DFT results

DFT-r2SCAN predicts that InGaZnO4 (R3m) with Ti on 11.1% of the In sites (1.4×10²¹ cm⁻³) (crystal with Ga and Zn in separate layers, periodic array of neutral dopants, at the undoped r2SCAN lattice, no spin-orbit coupling) (remark: not checked against measurements; its carriers are neither clearly free nor bound) has a mean energy of the third-lowest majority-spin Ti d level in the conduction band (above the valence band edge) of 3.39 eV, a bottom of the third-lowest majority-spin Ti d level in the conduction band (above the valence band edge) of 3.35 eV, a top of the third-lowest majority-spin Ti d level in the conduction band (above the valence band edge) of 3.41 eV, a filling of the third-lowest majority-spin Ti d level in the conduction band of 0.0 % and a share on Ti of the third-lowest majority-spin Ti d level in the conduction band of 84 %.
TASK on r²SCAN geometries predicts that InGaZnO4 (R3m) with Ti on 25% of the In sites (3.1×10²¹ cm⁻³) (crystal with Ga and Zn in separate layers, periodic array of neutral dopants, at the undoped r2SCAN lattice, no spin-orbit coupling) (remark: not checked against measurements; dopant states pin the Fermi level, so the carrier count is an estimate) has a mean energy of the third-lowest majority-spin Ti d level in the conduction band (above the valence band edge) of 6.05 eV, a bottom of the third-lowest majority-spin Ti d level in the conduction band (above the valence band edge) of 5.22 eV, a top of the third-lowest majority-spin Ti d level in the conduction band (above the valence band edge) of 6.74 eV, a filling of the third-lowest majority-spin Ti d level in the conduction band of 0.0 % and a share on Ti of the third-lowest majority-spin Ti d level in the conduction band of 60 %.